Calculated properties

## Cu₂GeSTe₂ (Imm2)
DFT-HSE06 results
Debye temperature ΘD from the average sound velocity: 248.7 K

## La₂GeCN₄F₂ (C2/m)
PET-MAD-S 1.6 (machine-learned potential) results
Debye temperature ΘD from the average sound velocity: 325.5 K

## In₄C₂SSe (I4̄)
DFT-PBEsol results
Debye temperature ΘD from the average sound velocity: 300.1 K

## SnBePAs (Cc)
DFT-PBEsol results
Debye temperature ΘD from the average sound velocity: 380.0 K